Simulation summary

AgNi2VS4 [P-42m] by DFT (r2SCAN) → density of states within about 0.2 eV of the Fermi level 0.551 states/eV per atom, spin polarisation near the Fermi level -94.59 %, largest spin moment on one atom 0.710 μB
SbAl$_{4}$PAs$_{4}$ [Imm2, no. 44], P = 4 GPa by DFT (PBEsol) → density of states within about 0.2 eV of the Fermi level 0.300 states/eV per atom
In$_{3}$Pd$_{2}$ [P$\bar{3}$m1, no. 164], +2.4% biaxial strain parallel to (0001), zero out-of-plane strain by DFT (r2SCAN) → density of states within about 0.2 eV of the Fermi level 0.293 states/eV per atom, mean in-plane stress, positive in tension 4.708 GPa
SnAg$_{5}$Sb [P4/mmm, no. 123] by DFT (PBEsol) → density of states within about 0.2 eV of the Fermi level 0.283 states/eV per atom
rock-salt CdTe, (111) biaxial strain, ε = +0.75% by optB88-vdW → density of states within about 0.2 eV of the Fermi level 0.508 states/eV per atom, mean Fermi velocity 5.510 10⁵ m/s
Cr$_{7}$Ge [Pm$\bar{3}$, no. 200], (111) biaxial strain, ε = -2% by DFT (r2SCAN) → density of states within about 0.2 eV of the Fermi level 0.765 states/eV per atom, energy relative to the unstrained cell 11.08 meV/atom, mean in-plane stress, positive in tension -7.743 GPa
SnTe [P6$_{3}$/mmc, no. 194] by DFT (r2SCAN) → density of states within about 0.2 eV of the Fermi level 0.148 states/eV per atom, mean Fermi velocity 5.956 10⁵ m/s
IrCr$_{2}$ [Fd$\bar{3}$m, no. 227] by hybrid DFT (HSE06) → density of states within about 0.2 eV of the Fermi level 0.472 states/eV per atom
Ni$_{3}$Pd$_{2}$Co$_{2}$ [C2/m, no. 12] by DFT (PBEsol) → density of states within about 0.2 eV of the Fermi level 1.058 states/eV per atom, spin polarisation near the Fermi level -74.78 %, largest spin moment on one atom 1.824 μB
NbRbCs$_{2}$OF$_{5}$ [I4mm, no. 107], +2% biaxial strain parallel to (100), zero out-of-plane strain by DFT (PBEsol) → density of states within about 0.2 eV of the Fermi level 0.551 states/eV per atom, energy relative to the unstrained cell 2.525 meV/atom, mean in-plane stress, positive in tension 1.291 GPa
Cu$_{3}$AsSe$_{4}$ [Pm, no. 6] by DFT-LDA → density of states within about 0.2 eV of the Fermi level 0.615 states/eV per atom
W$_{2}$NiCoP$_{4}$ [P$\bar{3}$m1, no. 164], shear strain of +4.5% between the [0001] and [1$\bar{1}$00] directions by DFT (PBEsol) → density of states within about 0.2 eV of the Fermi level 0.318 states/eV per atom, energy relative to the unstrained cell 14.38 meV/atom, shear stress 7.889 GPa
Bi$_{3}$In$_{4}$Sb [I4mm, no. 107] by LDA (VWN) → density of states within about 0.2 eV of the Fermi level 0.272 states/eV per atom
NbIrCu4 [F-43m] by PBEsol+SOC → density of states within about 0.2 eV of the Fermi level 0.236 states/eV per atom
W3As4 [I4/mmm], on the lattice of W3Si4 by r²SCAN+SOC → density of states within about 0.2 eV of the Fermi level 0.449 states/eV per atom
Ir$_{3}$Ag$_{2}$Co$_{2}$ [Cm, no. 8] by HISS → density of states within about 0.2 eV of the Fermi level 0.249 states/eV per atom, spin polarisation near the Fermi level 16.83 %, largest spin moment on one atom 2.314 μB
AuRuBa$_{4}$ [C2/m, no. 12] by DFT (PBEsol) → density of states within about 0.2 eV of the Fermi level 0.750 states/eV per atom, shear modulus (Hill average) 6.29 GPa, Young's modulus (Hill average) 16.20 GPa, Poisson's ratio (Hill average) 0.288, longitudinal speed of sound in a polycrystal 1.920 km/s, transverse speed of sound in a polycrystal 1.048 km/s
NbTe$_{2}$ [Fmm2, no. 42] by HSE06+D3(BJ) → density of states within about 0.2 eV of the Fermi level 0.665 states/eV per atom, mean Fermi velocity 3.478 10⁵ m/s
PdPtSi$_{2}$ [P4/mmm, no. 123] by DFT (r2SCAN) → density of states within about 0.2 eV of the Fermi level 0.342 states/eV per atom, mean Fermi velocity 9.010 10⁵ m/s
NiRu [Pm-3m] by DFT (PBEsol) → density of states within about 0.2 eV of the Fermi level 1.170 states/eV per atom, mean Fermi velocity 4.087 10⁵ m/s
AlW$_{3}$Nb$_{3}$Ti [R3, no. 146], uniaxially strained by +0.75% along [11$\bar{2}$0] by DFT (PBEsol) → density of states within about 0.2 eV of the Fermi level 0.642 states/eV per atom, energy relative to the unstrained cell 0.734 meV/atom, uniaxial stress, positive in tension 1.885 GPa
Pb4PtSe2Te3 [I4mm] by DFT (r2SCAN) → density of states within about 0.2 eV of the Fermi level 0.227 states/eV per atom
L12 PdCu3 [Pm-3m], -0.75% uniaxial strain along [110] by OFR2 (remark: doubtful: the k-mesh, or the interpolation on it, may be too coarse) → density of states within about 0.2 eV of the Fermi level 0.380 states/eV per atom, mean Fermi velocity 6.948 10⁵ m/s
Cr2B3 [Cmcm], +1% uniaxial strain along [010] by LAK → density of states within about 0.2 eV of the Fermi level 0.529 states/eV per atom